First-principles data

Within ωB97X-D3(BJ), gaseous Mn(CO)5⁺ (singlet, cation of: pentacarbonylmanganese) is found to have a zero-point energy EZP of 1.161 eV.
gaseous Ir(MeCp)2⁺ (singlet, cation of: bis(methylcyclopentadienyl)iridium) was studied in ωB97X-D3(BJ), where its zero-point energy EZP equals 6.229 eV.
Within ωB97X-D3(BJ), gaseous NiCl2(OH2) (name: aquadichloronickel) is found to have a zero-point energy EZP of 0.752 eV, a lowest harmonic vibrational wavenumber of 69 cm-1 and a highest normal-mode frequency (harmonic) of 3903 cm-1.
gaseous CHF2CF2⁺ (singlet, cation of: 1,1,2,2-tetrafluoroethyl radical) was studied in ωB97X-D3(BJ), where its zero-point energy EZP equals 0.932 eV, its lowest harmonic vibrational wavenumber equals 30 cm-1 and its highest normal-mode frequency (harmonic) equals 3048 cm-1.